According to PBE0-D3(BJ)//ωB97X-D3(BJ), gaseous In(PH3) (name: (phosphine)indium) (remark: not checked against measurements) has a vertical ionization potential of 5.33 eV, an adiabatic ionization energy of 5.23 eV, a vertical first electron affinity of 0.33 eV, an AEA of 0.42 eV and a vertical detachment energy of the anion of 0.42 eV.

At the PBEsol level, TiO2 in the anatase structure with Ti-site substitution of 1 Si per 8 f.u. (relaxed to zero stress, P-42m symmetry, referred to the ideal anatase cell with a ≤ b) (remark: the same calculation in PBEsol on the r2SCAN+rVV10 structure missed its lab check) shows an ε∞,aa of 6.40, a b-axis optical permittivity of 6.40 and a clamped-ion dielectric constant in the c direction of 6.03.

At the r²SCAN+rVV10 level, the reaction O-H* + Hf(OtBu)4 → O-Hf(OtBu)3* + tBuOH (Hf(OtBu)4 = tetrakis(tert-butoxo)hafnium) at a full inhibitor layer of acetic acid (bound by AcOH + OH* → C2H3O2* + H2O; 3.4 per nm²), less one molecule per cell, on a-SiO2 with a surface OH coverage of 4.1 per nm² (simulation cell cross-section 1.45 nm²) (remark: an unconfirmed saddle; one patch of a glass that a learned potential made; the slab has a lower form) shows a QTAIM charge of the reacting H atom at the transition state of 0.64 e and a QTAIM charge of the reacting Hf atom at the transition state of 2.71 e.

At the PBEsol level, N migration by the interstitial mechanism in rhombohedral LaAlO3 [R-3c] (path: the lowest for long-range travel, charge -1) (remark: rough, as the host's stress is far from linear; a rival form or path lies close; not checked against measurements) shows a lowest principal value of the migration dipole tensor, P_saddle − ⟨P_ground⟩ with the ground state averaged over its orientations (positive when it dilates the lattice) of -10.1 eV, a second-largest eigenvalue of the migration dipole tensor P_sad − ⟨Pgs⟩, ground state averaged over its orientations, positive sign for dilation of 4.8 eV and a largest eigenvalue of ΔPij = Pij(saddle) − ⟨Pij(ground state)⟩ averaged over orientations (positive for lattice expansion) of 11.4 eV.

At the r2SCAN level, Br-doped SnO2 (P42/mnm, 3.12% of O sites substituted, 1.7×10²¹ cm⁻³) (periodic array of neutral dopants, at the undoped r2SCAN lattice, site symmetry m, no spin-orbit coupling) (remark: not checked against measurements; another form is close in energy, and other methods may prefer it) shows an electron Fermi energy (EF − Ec) from the unperturbed host band structure at the same carrier concentration of 1.580 eV and a Fermi-level DOS of the undoped crystal in the rigid-band approximation (RBA) at the same electron density n of 2.3e+21 per eV per cm³.

At the r²SCAN ΔSCF level, an O atom (neighbours Ga at 1.82 Å (which has 4 O), Zn at 1.93 Å (4 O), In at 2.04 Å (5 O)) in a-InGaZnO (In:Ga:Zn = 1:1:2) (no defects, quench #5) (remark: not checked against measurements; a learned potential made the glass) shows an O 1s chemical shift in binding energy, referenced to the average of all O sites in the defect-free film of -0.44 eV.

According to HSE06-D3(BJ)//r²SCAN+rVV10, the reaction [C4H12NSi]* + Ru(tmm)(CO)3 → [C4H12NSi]Ru(tmm)(CO)2* + CO (Ru(tmm)(CO)3 = tricarbonyl(trimethylenemethane)ruthenium) at a full inhibitor layer of bis(dimethylamino)dimethylsilane (bound by SiMe2(NMe2)2 + H* → SiC4H12N* + C2H7N; 1.8 per nm²), less one molecule per cell, on a-Al2O3 with a surface OH coverage of 7.2 per nm² (simulation cell cross-section 1.11 nm²) (remark: not checked against measurements; one patch of a glass that a learned potential made; the slab has a lower form) has an adsorbed-product state energy with respect to the isolated reactants of 0.51 eV and a ΔE, separated reactants → separated products of 0.73 eV.

At the r2SCAN level, the O-site N dopant in amorphous InGaZnO (In/Ga/Zn = 1/1/4) (charge -1, as a nitride ion, with N bonded to Zn at 1.89 Å, Zn at 1.93 Å, Zn at 1.94 Å, Zn at 1.95 Å) (remark: a learned potential made the glass; in a larger cell the conduction band may take its electrons) shows a highest local vibrational mode frequency of the defect (harmonic, frozen host) of 678 cm-1 and a q_Bader of that N of -1.51 e.